C15 CaIr₂ (Fd-3m, No. 227) by r²SCAN -> electrons per atom (filled shells, Ir 5d) 8.1, band centre from the Fermi level (filled shells, Ir 5d) -2.73 eV
SrAl₂Si₂ (P6₃/mmc, No. 194) by r²SCAN -> electrons per atom (filled shells, Al 3p) 2.0, band centre from the Fermi level (filled shells, Al 3p) -4.34 eV, electrons per atom (filled shells, Si 3p) 3.5, band centre from the Fermi level (filled shells, Si 3p) -2.61 eV